Calculated properties

MACE-MPA-0 (machine-learned potential) run on Sr5Ag2In [No. 69], neutral In-site vacancy (V_In), 32 atoms per supercell, pure elements as reference finished: E_form = 1.34 eV
PET-OMat-S (machine-learned potential) run on Ta3B2As [No. 194], neutral As-site vacancy (V_As), 36 atoms per supercell, pure elements as reference finished: E_form = 2.30 eV
PET-OMat-S (machine-learned potential) run on perovskite LiNiH3, neutral H-site vacancy (V_H), 40 atoms per supercell, pure elements as reference finished: E_form = 0.59 eV
GGA-PBEsol run on La5Y3Sb8 [No. 166], neutral La on the Y site (La_Y), 32 atoms per supercell, pure elements as reference finished: E_form = -0.07 eV
HSE run on CaScCuSe3 [No. 11], neutral interstitial Li (Li_i), 24 atoms per supercell, pure elements as reference (remark: doubtful: it includes the strain energy of another functional's geometry) finished: E_form = -0.34 eV
r²SCAN run on L12 uranium trialuminide, neutral U interstitial (U_i), 32-site supercell, μ_U at the U-rich limit (remark: doubtful: it includes the strain energy of another functional's geometry) finished: E_form = 1.48 eV
r²SCAN run on RbMnSe2 [No. 119], neutral Mn-site vacancy (V_Mn), 36 atoms per supercell, pure elements as reference finished: E_form = 3.59 eV
r²SCAN run on Rh3PtTe8 [C2/m], neutral B interstitial, 36-atom cell, from the pure elements finished: E_form = 1.78 eV